DFT results

We ran r²SCAN+D3(BJ) on MgBrI (P6$_{3}$mc, no. 186) (at 4 GPa) and found that its volume is 26.7 Å³/atom. We ran DFT (PBEsol) on LaAlS$_{3}$ (R$\bar{3}$c, no. 167) (+3% uniaxial strain along [1-100]) and found that its computed band gap is 1.33 eV.